First-principles data

EAM (force field) predicts that L12 PdAu3 has a lowest zone-center optical phonon frequency (negative if imaginary) of 84.92 cm⁻¹.
GGA-PBE predicts that AsAlN2 (space group P3m1, No. 156) has a lowest zone-center optical phonon frequency (negative if imaginary) of 108.9 cm⁻¹.
PET-MAD-S 1.6 (machine-learned potential) gives PbGeC14 (space group Imm2, No. 44) a lowest zone-center optical phonon frequency (negative if imaginary) of 131.1 cm⁻¹.
MACE-MPA-0+D3(BJ) (machine-learned potential) predicts that ZrS3 (space group P2_1/m, No. 11) has a lowest zone-center optical phonon frequency (negative if imaginary) of 63.24 cm⁻¹.
SevenNet-0 (machine-learned potential) gives ErTaC2 (space group R-3m, No. 166) a lowest zone-center optical phonon frequency (negative if imaginary) of 102.2 cm⁻¹.
PET-OMat-S+D3(BJ) (machine-learned potential) predicts that ordered KAgSe0.5Te0.5 (space group P4mm, No. 99) (+1.6% [001] uniaxial strain) has a lowest zone-center optical phonon frequency (negative if imaginary) of 35.11 cm⁻¹.
GFN1-xTB (tight binding) gives GeSi3 (space group P3m1) (+2% biaxial strain in the (10-10) plane, other dimensions held) a lowest zone-center optical phonon frequency (negative if imaginary) of 82.30 cm⁻¹.
r²SCAN gives ordered Ge0.75Si0.25 (space group C2/m, No. 12) (+3% [001] uniaxial strain) a lowest zone-center optical phonon frequency (negative if imaginary) of 67.43 cm⁻¹.
PET-OMat-S (machine-learned potential) gives Be12Hf (space group I4/mmm, No. 139) a lowest zone-center optical phonon frequency (negative if imaginary) of 230.2 cm⁻¹.
MACE-MPA-0 (machine-learned potential) predicts that ordered AlP0.5Sb0.5 (space group P-4m2, No. 115) (same cell size and shape as Al2AsSb) has a lowest zone-center optical phonon frequency (negative if imaginary) of 111.1 cm⁻¹.
r²SCAN gives ReO3-type WO3 a lowest zone-center optical phonon frequency (negative if imaginary) of -273.2 cm⁻¹.
GFN1-xTB (tight binding) gives zinc-blende Si0.5Ge0.5 (-1% biaxial strain parallel to (001)) a lowest zone-center optical phonon frequency (negative if imaginary) of 338.1 cm⁻¹.